With r2SCAN, we obtain for AlGeTi$_4$ (I422) a density of states within about 0.2 eV of the Fermi level of 0.728 states/eV per atom.

Calculations on BaNSnSr$_2$ (P4/mmm) with PBEsol (remark: without LO-TO splitting) yield a highest zone-center phonon frequency of 214 cm-1.

Calculations on B$_3$CCo$_8$ (P422) with HSE06 (remark: doubtful: it relaxed to a cell whose proportions differ from the given one's by over 8%) yield a net magnetic moment of 1.15 μB/atom.

Calculations on ordered CdGeAs$_{0.5}$P$_{1.5}$ (C2) with HSE06 yield a calculated band gap of 1.35 eV.